Simulation summary

F-43m CdTe containing 2.3×10²⁰ cm⁻³ of Al_Cd defects (1.56% of Cd sites), periodic impurity array (q = 0), undoped r2SCAN+rVV10 latt. params., w/o SOC by r²SCAN (remark: not checked against measurements) => number of free electrons donated by each dopant atom 1
F-43m BAs containing 5.7×10²⁰ cm⁻³ of C_B defects (1.56% of B sites), periodically repeated neutral dopants, lattice constants fixed at the undoped r2SCAN values, no SOC by HSE06 on r2SCAN geometries (remark: not checked against measurements; one dopant per cell can't show mixed charge states) => number of free electrons donated by each dopant atom 1
R3m InGaZnO4 with B substituted for 6.25% of the Zn atoms (7.7×10²⁰ cm⁻³), Ga and Zn ordered into separate layers, periodic C1h impurity centers in the neutral charge state, lattice vectors from r2SCAN before doping, SOC off by LAK on r2SCAN geometries (remark: not checked against measurements; another form is close in energy, and other methods may prefer it) => number of free electrons donated by each dopant atom 1
N-site-doped InN (P63mc, [S]/([S]+[N]) = 6.25%, N_S = 2.0×10²¹ cm⁻³), periodically repeated neutral dopants, lattice constants fixed at the undoped r2SCAN values, no SOC by HSE06 on r2SCAN geometries (remark: not checked against measurements) => number of free electrons donated by each dopant atom 1, calculated energy gap of the pure host crystal 0.668 eV
F-43m GaP containing 7.7×10²⁰ cm⁻³ of Te_P defects (3.12% of P sites), periodically repeated neutral dopants, lattice constants fixed at the undoped r2SCAN values, no SOC by HSE06 on r2SCAN geometries (remark: not checked against measurements) => number of free electrons donated by each dopant atom 1, calculated energy gap of the pure host crystal 2.262 eV
F-43m AlP containing 3.8×10²⁰ cm⁻³ of S_P defects (1.56% of P sites), periodically repeated neutral dopants, lattice constants fixed at the undoped r2SCAN values, no SOC by LAK on r2SCAN geometries (remark: not checked against measurements) => number of free electrons donated by each dopant atom 1
InGaZnO4 (R3m) with Ti on 25% of the Zn sites (3.1×10²¹ cm⁻³), crystal with Ga and Zn in separate layers, periodic array of neutral dopants, at the undoped r2SCAN lattice, site symmetry m, no spin-orbit coupling by r²SCAN (remark: not checked against measurements; another form is close in energy, and other methods may prefer it; one dopant per cell can't show mixed charge states) => number of free electrons donated by each dopant atom 1
In2O3 (Ia-3) at a substitutional I doping level of 1.9×10²¹/cm³ (4.17% of O positions), periodically repeated neutral dopants, lattice constants fixed at the undoped r2SCAN values, no SOC by TASK on r2SCAN geometries (remark: not checked against measurements) => number of free electrons donated by each dopant atom 1
InGaZnO4 (R3m) with Ta on 4% of the In sites (4.9×10²⁰ cm⁻³), crystal with Ga and Zn in separate layers, periodic array of neutral dopants, at the undoped r2SCAN lattice, no spin-orbit coupling by r²SCAN (remark: not checked against measurements) => number of free electrons donated by each dopant atom 2
bromine-doped 2H-WSe2 (P63/mmc) at a doping level of 6.7×10²⁰ atoms/cm³ (2.08% Se-site substitution), non-SOC calculation, bulk layered phase, ordered array of charge-neutral dopants, undoped lattice constants from r2SCAN+rVV10 by TASK on r2SCAN+rVV10 geometries (remark: not checked against measurements; one dopant per cell can't show mixed charge states) => number of free electrons donated by each dopant atom 1
F-43m BAs containing 5.7×10²⁰ cm⁻³ of Se_As defects (1.56% of As sites), periodically repeated neutral dopants, lattice constants fixed at the undoped r2SCAN values, no SOC by LAK on r2SCAN geometries (remark: not checked against measurements) => number of free electrons donated by each dopant atom 1
hydrogen-doped c-SrTiO3 (Pm-3m) (H on 2.08% of O sites, 1.0×10²¹ H atoms per cm³), periodically repeated neutral dopants, lattice constants fixed at the undoped r2SCAN values, no SOC by HSE06 on r2SCAN geometries (remark: not checked against measurements) => number of free electrons donated by each dopant atom 1, calculated energy gap of the pure host crystal 3.306 eV
MgZnO2 in space group Pmc2₁ doped to 1.3×10²¹ cm⁻³ with Hf on the Mg sublattice (6.25% of sites), ordered alloy supercell, periodic charge-neutral doping, pristine r2SCAN lattice constants, SOC not included by r²SCAN (remark: not checked against measurements) => number of free electrons donated by each dopant atom 2
crystalline BAs (F-43m) containing 6.25 Ge_B impurities per hundred B sites (2.3×10²¹ cm⁻³), periodically repeated neutral dopants, lattice constants fixed at the undoped r2SCAN values, no SOC by r²SCAN (remark: not checked against measurements) => number of free electrons donated by each dopant atom 1
crystalline BP (F-43m) containing 3.12 Ge_B impurities per hundred B sites (1.3×10²¹ cm⁻³), periodically repeated neutral dopants, lattice constants fixed at the undoped r2SCAN values, no SOC by r²SCAN (remark: not checked against measurements) => number of free electrons donated by each dopant atom 1